Calculated properties

Q: What does DFT-LDA give for Sb2Se2Te (space group R-3m, no. 166) (+1% (0001) biaxial strain)?
A: The E(ε) − E(0) is 1.374 meV per atom and the average in-plane stress (tensile positive) is 0.863 GPa.